Calculations on a film, in (0001) orientation, of Pb (t ≈ 12 Å, outermost Pb atoms replaced with In) with PW91 (remark: doubtful) yield a density of states within about 0.2 eV of the Fermi level of 0.682 states/eV per atom. Calculations on Y substituting for Ba in Ba3N (P63/mcm) (1 in 18) with DFT-PBE yield a substitution energy of -0.34 eV. With PBE+D3(BJ), we obtain for substitutional Cl on the Se site (Cl_Se) (site 2 of 8) in ordered In0.125Ga0.625Al0.25Se (P3m1, no. 156) (4.17% Cl-doped) a lattice constant a of 3.801 Å, a lattice constant c of 32.16 Å, a mean distance from the doped site to its 3 nearest neighbours of 2.563 Å and a change in volume per atom of 0.010 %. Calculations on a neutral Ga vacancy (V_Ga) (next to 1 Al, 2 S and 1 Se) in a sheet of Ga5AlSe3S3 (cell size N_atoms = 36) with DFT-PBEsol yield a calculated widest gap near the Fermi level of 1.764 eV and a calculated gap between filled and empty levels of 0.000 eV.